* CdCl2 (space group R-3m), shear strain of +1.5% between the [1-100] and [0001] directions: MACE-MPA-0+D3(BJ) (machine-learned potential) lowest Γ-point phonon frequency excluding acoustic modes (imaginary reported as negative) 119.1 cm^-1